Calculated properties

Within r2SCAN+U+rVV10, the (111) elpasolite Cs2NaMoCl6 surface is found to have an ionization potential of 5.11 eV.
The (10-2) surface of BaZnGaF7 (P21/c) was studied in DFT (r2SCAN), where its ionization potential equals 8.76 eV.
Within DFT (r2SCAN), the (100) As2 Ca1 P1 surface (P-1, triclinic) is found to have an ionization potential of 3.62 eV.
Within DFT (r2SCAN), the (10-11) Be2 Ca1 P2 surface (P-3m1, trigonal) is found to have an ionization potential of 3.89 eV.
The (010) surface of SrAlSiN3 (Cc) was studied in DFT (r2SCAN), where its ionization potential equals 3.23 eV.
Within r2SCAN+D4, the (100) surface of Li2Te2O5 (P21/c) is found to have an ionization potential of 5.90 eV.
Within DFT (r2SCAN), the (001) La1 O11 Sr2 Ta3 surface (Immm, orthorhombic) is found to have an ionization potential of 6.51 eV.
Within DFT (r2SCAN), the (11-22) H1 Hf1 Sb1 surface (P-6m2, hexagonal) is found to have an ionization potential of 4.33 eV.